HSE12 predicts that InGa4As2N2Sb (No. 8) (remark: doubtful: it includes the strain energy of another functional's geometry) has a mixing energy relative to InGa4As4Sb and InGa4N4Sb in the Cm structure of 81.50 meV atom⁻¹.